La2NF2 [P-3m1] was studied in r2SCAN+rVV10, where its Im ε_inter at ħω = 0.5 eV equals 0.78, its Im ε_inter at ħω = 0.75 eV equals 1.9, its Im ε_inter at ħω = 1 eV equals 2.7, its Im ε_inter at ħω = 1.25 eV equals 2.4, its Im ε_inter at ħω = 1.5 eV equals 2.4 and its Im ε_inter at ħω = 2 eV equals 1.9.
Y4NiSn8 [Pmm2] was studied in r2SCAN, where its Im ε_inter at ħω = 3 eV equals 16 and its Im ε_inter at ħω = 5 eV equals 8.3.
SrPF [Cmcm] was studied in r2SCAN, where its Im ε_inter at ħω = 0.5 eV equals 36, its Im ε_inter at ħω = 0.75 eV equals 6.4, its Im ε_inter at ħω = 1 eV equals 2.2, its Im ε_inter at ħω = 1.25 eV equals 1.0, its Im ε_inter at ħω = 1.5 eV equals 0.55 and its Im ε_inter at ħω = 2 eV equals 0.22.
Within r2SCAN, Ca3Ag2Zn9 [Immm] is found to have an Im ε_inter at ħω = 0.5 eV of 96, an Im ε_inter at ħω = 0.75 eV of 58, an Im ε_inter at ħω = 1 eV of 44, an Im ε_inter at ħω = 1.25 eV of 39, an Im ε_inter at ħω = 1.5 eV of 29 and an Im ε_inter at ħω = 2 eV of 14.
Within r2SCAN, Sr2Mg3GaSn4 [P-4m2] is found to have an Im ε_inter at ħω = 0.5 eV of 25, an Im ε_inter at ħω = 0.75 eV of 9.0, an Im ε_inter at ħω = 1 eV of 11, an Im ε_inter at ħω = 1.25 eV of 12, an Im ε_inter at ħω = 1.5 eV of 14 and an Im ε_inter at ħω = 2 eV of 20.
Within r2SCAN, La2CoGaC [P4/mmm] is found to have an Im ε_inter at ħω = 3 eV of 9.4 and an Im ε_inter at ħω = 5 eV of 6.2.
Ca4ScTe5 [I4/mmm] was studied in r2SCAN+rVV10, where its Im ε_inter at ħω = 0.5 eV equals 1.1, its Im ε_inter at ħω = 0.75 eV equals 11, its Im ε_inter at ħω = 1 eV equals 3.1, its Im ε_inter at ħω = 1.25 eV equals 1.3, its Im ε_inter at ħω = 1.5 eV equals 0.18 and its Im ε_inter at ħω = 2 eV equals 0.55.
SrZn3Sb3 [R-3] was studied in r2SCAN+rVV10, where its Im ε_inter at ħω = 0.5 eV equals 21, its Im ε_inter at ħω = 0.75 eV equals 17, its Im ε_inter at ħω = 1 eV equals 13, its Im ε_inter at ħω = 1.25 eV equals 6.5, its Im ε_inter at ħω = 1.5 eV equals 3.9 and its Im ε_inter at ħω = 2 eV equals 3.8.
Within r2SCAN+rVV10, PtAu2Sb6 [P-31m] is found to have an Im ε_inter at ħω = 0.5 eV of 107, an Im ε_inter at ħω = 0.75 eV of 69, an Im ε_inter at ħω = 1 eV of 53, an Im ε_inter at ħω = 1.25 eV of 40, an Im ε_inter at ħω = 1.5 eV of 33 and an Im ε_inter at ħω = 2 eV of 32.
Within r2SCAN+rVV10, Rb2TlTeS [P21/m] is found to have an Im ε_inter at ħω = 3 eV of 3.8 and an Im ε_inter at ħω = 5 eV of 6.3.
Within r2SCAN, SrCu2 [I41/amd] is found to have an Im ε_inter at ħω = 3 eV of 6.8 and an Im ε_inter at ħω = 5 eV of 3.0.
Cu3FeS4 [P-43m] was studied in r2SCAN, where its Im ε_inter at ħω = 0.5 eV equals 30, its Im ε_inter at ħω = 0.75 eV equals 8.0, its Im ε_inter at ħω = 1 eV equals 5.9, its Im ε_inter at ħω = 1.25 eV equals 3.4, its Im ε_inter at ħω = 1.5 eV equals 1.6 and its Im ε_inter at ħω = 2 eV equals 8.8.